* nickel-containing Σ = 3 (111)[1-10] symmetrical tilt (coherent twin) boundary in face-centred cubic Al, Al-site substitution, solute areal density 2.89 nm⁻²: r²SCAN (remark: the solute's site lies off the boundary plane) d_min(Ni-Al) 2.69 angstrom, expansion normal to the boundary relative to the clean boundary -0.08 angstrom